Computed values

Formula, Space group, System, Method, Result
orthorhombic Ag1 Cu4 Pt4 Ti1, Pmmm, P = 5 GPa, GGA-PBEsol, volume 13.4 Å³/atom
tetragonal Ba2 Cd1 F2 Se2, P4̄m2, -, PET-MAD-S 1.6 (machine-learned potential), formation energy -2.73 eV/atom